At the r2SCAN+U level, AcO4SrV in I4mm shows a NN V–O separation of 1.95 Å, a NN Ac–O separation of 2.43 Å and a NN Sr–O separation of 2.50 Å.

According to r2SCAN meta-GGA, MgIn2Ga in P4/mmm has a nearest-neighbour In–In distance of 3.15 Å and a NN Mg–Ga separation of 3.15 Å.

According to r2SCAN+rVV10, ordered Rb0.5K1.5PtAs in Pm has a NN Pt–As separation of 2.42 Å, a NN K–As separation of 3.31 Å and a NN Rb–As separation of 3.38 Å.

At the r2SCAN+rVV10 level, S3SeSnZr in Pmn21 shows a NN Zr–S separation of 2.55 Å, a NN Sn–S separation of 2.58 Å and a NN Sn–Se separation of 2.65 Å.

At the r2SCAN meta-GGA level, BaYNiS3 in Cmcm shows a NN Ni–S separation of 2.31 Å, a NN Y–S separation of 2.69 Å and a NN Ba–S separation of 3.14 Å.

According to r2SCAN meta-GGA, Sr3Mn2Cu2As4 in P-3m1 has a NN Cu–As separation of 2.46 Å, a NN Mn–As separation of 2.52 Å and a NN Sr–As separation of 3.16 Å.

According to r2SCAN+rVV10, C13H12Cl2N4OS in P-1 has a NN H–O separation of 0.98 Å, a NN C–H separation of 1.08 Å, a NN C–N separation of 1.29 Å, a nearest-neighbour N–N distance of 1.37 Å, a nearest-neighbour C–C distance of 1.38 Å and a NN C–Cl separation of 1.73 Å.

At the r2SCAN+U level, CoPO4 in C2221 shows a NN P–O separation of 1.53 Å and a NN Co–O separation of 1.85 Å.

According to r2SCAN+rVV10, AtBiCl2 in C2/m has a NN Bi–Cl separation of 2.72 Å and a NN Bi–At separation of 3.13 Å.

According to r2SCAN meta-GGA, AgCuF3 in C2/c has a NN Cu–F separation of 1.89 Å and a NN Ag–F separation of 2.38 Å.

According to r2SCAN meta-GGA, Ru2TaTi3 in P4/mmm has a NN Ti–Ru separation of 2.65 Å and a NN Ti–Ta separation of 2.85 Å.

At the r2SCAN+rVV10 level, O8Tc2V in C2/m shows a NN Tc–O separation of 1.70 Å and a NN V–O separation of 1.94 Å.

According to r2SCAN meta-GGA, Sc9Mg3O2 in P-3m1 has a NN Sc–O separation of 2.23 Å and a NN Sc–Mg separation of 3.18 Å.

According to r2SCAN meta-GGA, Cr2Na2Se6Sn in C2/m has a NN Cr–Se separation of 2.55 Å, a NN Sn–Se separation of 2.68 Å and a NN Na–Se separation of 2.97 Å.

At the r2SCAN+rVV10 level, CaCl4Sn in C2/m shows a NN Ca–Cl separation of 2.73 Å and a NN Sn–Cl separation of 2.84 Å.

According to r2SCAN meta-GGA, InMg2Zn in P4/mmm has a NN Mg–In separation of 3.04 Å and a NN Mg–Zn separation of 3.04 Å.

At the r2SCAN meta-GGA level, Ca3Rh2Zn3 in Pnma shows a NN Rh–Zn separation of 2.50 Å, a NN Ca–Zn separation of 2.94 Å and a NN Ca–Rh separation of 2.97 Å.

At the r2SCAN+rVV10 level, CaCuDyTe3 in P21/m shows a NN Cu–Te separation of 2.67 Å, a NN Dy–Te separation of 3.00 Å and a NN Ca–Te separation of 3.17 Å.

At the r2SCAN meta-GGA level, In3Rh7 in C2/m shows a NN Rh–In separation of 2.66 Å and a nearest-neighbour Rh–Rh distance of 2.71 Å.

According to r2SCAN meta-GGA, Ca2MgZn6 in P-3m1 has a nearest-neighbour Zn–Zn distance of 2.57 Å, a NN Mg–Zn separation of 2.79 Å and a NN Ca–Zn separation of 3.16 Å.

According to r2SCAN+rVV10, Ba4Sb2Se11Si in Cmc21 has a NN Si–Se separation of 2.25 Å, a nearest-neighbour Se–Se distance of 2.38 Å, a NN Sb–Se separation of 2.55 Å and a NN Ba–Se separation of 3.31 Å.

At the r2SCAN meta-GGA level, C3Cr4Sc2Si3 in C2/c shows a NN Cr–C separation of 1.96 Å, a NN Sc–C separation of 2.25 Å and a NN Cr–Si separation of 2.56 Å.

At the r2SCAN meta-GGA level, IrTi5Zn2 in I4/mmm shows a NN Ti–Zn separation of 2.70 Å, a NN Ti–Ir separation of 2.71 Å and a nearest-neighbour Ti–Ti distance of 2.71 Å.

At the r2SCAN meta-GGA level, CoIn8 in P-62m shows a NN Co–In separation of 2.73 Å and a nearest-neighbour In–In distance of 3.03 Å.